Simulation summary

formula  system  method  remark  result
O interstitial near the a-Al2O3/β-Ga2O3(-201) interface  3.1 Å into the amorphous Al2O3 from interface 1, bonded to 2 Al + 1 O at charge +2, bonded to 3 Al at charge -2  r2SCAN meta-GGA  one site in one model; the same calculation in HSE06 missed its lab check  (0/-2) defect level above E_V of β-Ga2O3 2.00 eV
oxygen-vacancy–fluorine complex near the interface of a-SiO2-capped β-Ga2O3(-201)  1.0 Å into the β-Ga2O3 from interface 1  HSE06 hybrid DFT  one site in one model; this method missed its lab check  (+1/0) defect level above E_V of β-Ga2O3 4.13 eV